Q: What does r2SCAN with HSE06 band edges give for F on O's site in HfSiO4 (space group I41/amd) (in the growth that favours it most)?
A: The E$_{form}$ (E$_F$ at midgap) is 0.33 eV.

Q: What does r2SCAN+rVV10 with HSE06 band edges give for a Cu antisite on the Sb site in chalcostibite CuSbS$_2$ (in the growth that favours it most) (remark: further charges may be stable)?
A: The E$_{form}$ (E$_F$ at midgap) is 0.52 eV.